Simulation summary

Q: What does LDA on r2SCAN+rVV10 geometries give for a free-standing (101) film of 6 cation layers cut from tetragonal (P42/nmc) Hf0.5Zr0.5O2 (indexed on a 3.6 × 3.6 × 5.2 Å cell, Hf and Zr in alternate planes, with 2 H2O taken up on each face, doped with 1 Si for Hf per 45 Å² cell, dopants in the outermost cation layer at the face with the higher vacuum level before doping) (remark: the same calculation in r2SCAN+rVV10 missed its lab check)?
A: The segregation energy from the film's middle (negative if favorable) is -0.342 eV per Si.

Task: estimate the r2SCAN on r2SCAN+rVV10 geometries result for a free-standing (-111) film of 6 cation layers cut from monoclinic (P21/c) ZrO2 (with 2 H2O taken up on each face, doped with 1 Si for Zr per 44 Å² cell, dopants in the outermost cation layer) (remark: the same calculation in r2SCAN+rVV10 missed its lab check; includes a lasting rearrangement of the host).
Answer: segregation energy from the film's middle (negative if favorable) -1.283 eV per Si